Simulation summary

With r2SCAN, we obtain for CsNaCuSb [Pbcm] a net magnetic moment μ of 0.00 μB per atom.
With r2SCAN, we obtain for orthorhombic CoNiB2 [Pmn2_1, #31] a net magnetic moment μ of 0.00 μB per atom.
With HSE06, we obtain for tetragonal Sr3Sc2O5Cl2 [I4mm, #107] a net magnetic moment μ of 0.00 μB per atom.
With r2SCAN+rVV10, we obtain for triclinic CsTi2O3N [P-1, #2] a net magnetic moment μ of 0.00 μB per atom.
Calculations on orthorhombic MnTcO4 [Pnc2, #30] with r2SCAN yield a net magnetic moment μ of 0.00 μB per atom.
With r2SCAN, we obtain for monoclinic LaPt2Ge2 [P2_1/c, #14] a net magnetic moment μ of 0.00 μB per atom.
Calculations on orthorhombic perovskite LaTiO2N [Imma, #74] with r2SCAN yield a net magnetic moment μ of 0.00 μB per atom.
With PBE, we obtain for monoclinic Tm3NiGe4 [Cc, #9] (remark: 4f moments left out) a net magnetic moment μ of 0.00 μB per atom.